DFT results

crystal  space group  system  method  remark  result  experiment
Rb2ZnF6 (rubidium zinc fluoride)  #225  -  DFT-HSE06  -  volume per atom 18 Å3/atom  -
ReAg8 intermetallic  #139  -  DFT-PBEsol  -  volume per atom 16 Å3/atom  -
BaHfAs2 (barium hafnium arsenide)  #194  -  r2SCAN+SOC  -  calculated band gap 0.0 eV  -
Fr2AsOCl5  #107  -  DFT-r2SCAN  doubtful  hole effective mass (harmonic mean over directions) 9.061 m₀  -
La4S2TeSeH4  #12  -  optB88-vdW  -  calculated band gap 2.1 eV  -
MgCdHg2Se4 (magnesium cadmium mercury selenide)  #8  -  DFT-PBEsol  -  min. optical phonon freq. at Γ (imag. as negative) 22.25 1/cm  -
Rb2PbSb2 (rubidium lead antimonide)  #72  lattice parameters set to Cs2PbSb2 values  DFT-HSE06  -  calculated smallest direct gap 0.923 eV  -
Cu3Au-type VIr3  -  -  BLYP  -  DOS within ~0.2 eV of EF 0.628 states/eV per atom; mean carrier speed at the Fermi energy 4.467 10⁵ m/s  -
t-HfO2  -  -  Hartree-Fock  -  calculated smallest direct gap 15.05 eV  HfO2 (phase not stated): smallest direct gap 5.9 eV
TaNbAsP  #7  -  BLYP  -  volume per atom 18 Å3/atom  -
VPbO2 (vanadium lead oxide)  #166  uniaxial [11-20] strain of -1%  optB88-vdW  -  DOS within ~0.2 eV of EF 0.902 states/eV per atom; mean carrier speed at the Fermi energy 2.238 10⁵ m/s; spin polarization near EF 90.24 %; highest spin moment of any atom 1.672 Bohr magnetons  -
InGaAs2  P3m1  -  SCAN  -  calculated band gap 0.0 eV  Ga0.5In0.5As (alloy, F-43m): band gap 0.75 eV
In2B6N5P3  #156  -  PET-OMat-S (machine-learned potential)  -  volume per atom 11 Å3/atom  -
K4CdAsP  #160  -  DFT-PBEsol  -  volume per atom 36 Å3/atom  -
Li2HgSe  Fm-3m  -  vdW-DF  -  min. optical phonon freq. at Γ (imag. as negative) 81.30 1/cm  -
CaMg2Se3  Immm  -  MACE-MPA-0 (machine-learned potential)  -  volume per atom 23 Å3/atom  -
cristobalite-type AlPO4  #82  uniaxial [100] strain of +2.25%  DFT (LDA)  -  strain energy 0.873 meV/atom; uniaxial stress (+ tensile, − compressive) 0.910 GPa  -
WRh3  Pm-3m  -  vdW-DF3-opt2  -  K0 303 GPa  -
Ruddlesden-Popper K3Zn2F7  -  +2.4% biaxial (100) strain at constant perpendicular cell length  DFT-HSE06  -  calculated smallest direct gap 7.679 eV  -
Mn2N (manganese nitride)  #194  -  DFT (LDA)  -  DOS within ~0.2 eV of EF 0.854 states/eV per atom  -
KLiO (potassium lithium oxide)  #216  -  DFT-HSE06  -  calculated band gap 3.8 eV  -
Y3CuSe6 (yttrium copper selenide)  #2  -  DFT-r2SCAN  -  crystal density 5.278 g/cc; mean nearest-neighbor separation 2.624 Å; cell length a 4.279 Å; b lattice parameter 6.969 Å; cell length c 8.762 Å; mean radius of the first coordination shell around the selenium site 2.723 Å  -
BaNbAuAs2 (barium niobium gold arsenide)  #119  lattice parameters set to BaNbNiAs2 values  DFT-PBEsol  -  DOS within ~0.2 eV of EF 0.896 states/eV per atom; isotropically averaged Drude plasma energy 2.274 eV; in-plane Drude plasma frequency 2.356 eV; intraband plasma frequency ωp (E ∥ c) 2.099 eV; bulk resistivity × MFP, directional mean 23.15 10⁻¹⁶ Ω m²; basal-plane ρλ 21.34 10⁻¹⁶ Ω m²  -
CuAl2SbSe2  #119  -  M05-2X  -  calculated smallest direct gap 3.472 eV  -
PNS  #145  -  DFT-r2SCAN  -  calculated band gap 2.8 eV  -
Cs2GeCl6  #225  -  DFT-PBEsol  -  largest normal-mode wavenumber at the simulation cell's Brillouin-zone center 295.2 1/cm  -
In2SeS5  P1  -  rVV10  doubtful  hole effective mass (harmonic mean over directions) 1.417 m₀  -
Li3Lu3Zn2Ag intermetallic  #189  -  DFT-r2SCAN  -  DOS within ~0.4 eV of EF 0.743 states/eV per atom; largest normal-mode wavenumber at the simulation cell's Brillouin-zone center 409.7 1/cm; mixing energy relative to LiLuZn and LiLuAg in the P-62m structure -2.106 meV/atom  -
ZrPd2Zn intermetallic  #139  -  DFT-PBEsol  -  K0 165 GPa  -
YRhAuCd intermetallic  #47  -  DFT-PBEsol  -  min. optical phonon freq. at Γ (imag. as negative) 57.14 1/cm  -
Zr2TiSnS6Se2  #8  -  r2SCAN+D3(BJ)  -  DOS within ~0.4 eV of EF 0.121 states/eV per atom; largest normal-mode wavenumber at the simulation cell's Brillouin-zone center 350.3 1/cm  -
GeSn6C  #156  ε_biax = +1.2% in the (0001) plane  DFT-HSE06  -  DOS within ~0.2 eV of EF 0.210 states/eV per atom; strain energy 2.597 meV/atom; mean in-plane stress σ∥ (positive = tensile) 1.185 GPa  -